Task: estimate the CHGNet 0.3.0 (machine-learned potential) result for In2O (#224).
Answer: G_VRH 2.23 GPa, VRH Young's modulus 6.58 GPa, elastic stiffness constant C11 46.70 GPa, elastic stiffness constant C12 44.47 GPa, elastic stiffness constant C44 3.53 GPa and Poisson's ratio (Voigt–Reuss–Hill average) 0.476

Task: estimate the PBEsol result for HfZr2TiO8 (#160).
Answer: E_f -3.38 eV per atom

Q: What does vdW-DF-cx give for antifluorite Mg2Sn (#225) (with the lattice vectors of Mg2Pb) (remark: doubtful)?
A: The DOS near EF (about ±0.2 eV) is 0.070 states/eV per atom.

Task: estimate the PBEsol result for a nanosheet of SnMgO2 (isotropic in-plane strain of +1%) (remark: doubtful).
Answer: directionally averaged hole effective mass (harmonic mean) 1.654 mₑ

Task: estimate the CHGNet 0.3.0 (machine-learned potential) result for Co (Im-3m) (remark: doubtful: the cell is unstable against strain in DFT).
Answer: elastic stiffness constant C11 40.04 GPa, elastic stiffness constant C12 137.4 GPa and elastic stiffness constant C44 87.87 GPa

Q: What does PBE give for NaGaSeTe (#123) (with the lattice vectors of CuGaSeTe)?
A: The DOS near EF (about ±0.2 eV) is 0.538 states/eV per atom and the mean Fermi speed is 3.868 10⁵ m/s.

Task: estimate the r2SCAN result for AgCu2Ge (#216) (at 6 GPa).
Answer: DOS near EF (about ±0.2 eV) 0.216 states/eV per atom and mean Fermi speed 10.89 10⁵ m/s

Q: What does PBE give for SnTiC2 (#166) (under biaxial strain of -3.6% in the (0001) plane)?
A: The DOS near EF (about ±0.2 eV) is 0.268 states/eV per atom, the mean Fermi speed is 5.234 10⁵ m/s, the strain-induced change in total energy is 45.05 meV per atom and the mean in-plane stress (negative in compression) is -17.16 GPa.